{"formula": "near-interface V_O for SiO₂ on polar 4H-SiC faces, model 3", "case": "0.8 Å inside the amorphous SiO₂ layer from interface 1, which it forms with the Si face ((0001)) of 4H-SiC", "xc": "TASK", "remark": "one site in one model; one charge is only metastable; the carrier is trapped on other atoms nearby; the same calculation in HSE06 missed its lab check", "transition level above valence band of 4H-SiC (0/-1) [eV]": 3.30}